Calculated properties

When an O vacancy near the interface of amorphous Al2O3 on amorphous InGaZnO4 (4.3 Å into the amorphous Al2O3 from interface 1, at a site bonded to 4 Al) is calculated with HISS (remark: one site in one model; shallow levels aren't counted; includes a wider rearrangement of the stack; a lower structure may be missing), the stable charge state across the a-InGaZnO$_{4}$ band gap is 2 e.
We ran TASK on V_O with added Cl near the a-SiO$_{2}$/a-InGaZnO$_{4}$ interface (1.2 Å deep in a-InGaZnO$_{4}$, measured from interface 2) (remark: one site in one model; shallow levels aren't counted) and found that its stable charge state across the a-InGaZnO$_{4}$ band gap is 1 e.
We ran HISS on V_O with added F near the a-HfO$_{2}$/a-InGaZnO$_{4}$ interface (1.1 Å deep in a-HfO$_{2}$, measured from interface 1) (remark: one site in one model; shallow levels aren't counted; includes a wider rearrangement of the stack) and found that its stable charge state across the a-InGaZnO$_{4}$ band gap is 1 e.